formula & case & functional & remark & Fermi-referenced Ir 4f7/2 XPS binding energy calibrated to a single measured peak [eV] & Ir 4f7/2 relative binding energy (substrate line set to zero) [eV] \\
\hline
uncovered (111) face of iridium & surface Ir atom (bonded to 9 Ir, and to C of the adsorbate; 0.1 Å above the adsorbate-free surface's top heavy atom; one of 2 alike) beside the adsorbed product of the step CoCp(CO)2 → Co(C5H5)(CO)* + CO*, coverage 0.98 per nm² & RPBE ΔSCF on r2SCAN+rVV10 geometries & its lab check passed, but had no case like this; the product may have lower forms & 60.43 & -0.38 \\